Formula & Symmetry & Theory & Eu local moment [μB] \\
\hline
monoclinic EuBiO2F & P2_1/m, no. 11 & DFT (r2SCAN) & 6.45 \\